crystal, space group, system, method, hole effective mass m_h* harmonically averaged over directions [mₑ], strain-induced change in total energy [meV per atom], "average in-plane normal stress (+ tensile, − compressive) [GPa]"
MgZnO2, "Pmn2_1, no. 31", under biaxial strain of -1% in the (001) plane, DFT (PBEsol), 0.839, 1.638, -2.073